DFT results

formula, system, method, remark, ⁷¹Ga quadrupolar coupling constant C_Q [MHz]
amorphous InGaZnO4 quenched at 3 K/ps, "Ga atom (bonded to 5 O; 3.94 Å from the defect) at interstitial H (charge -1; as a hydroxyl; nearest metals Zn at 2.5 Å, Ga at 2.7 Å, Ga at 2.8 Å, Zn at 2.8 Å and In at 2.9 Å)", LAK on r²SCAN geometries, "such values missed their lab check; a learned potential made the glass; metals trap two of the electrons, and in HSE06 such forms are almost never as stable as charge +1", 21.7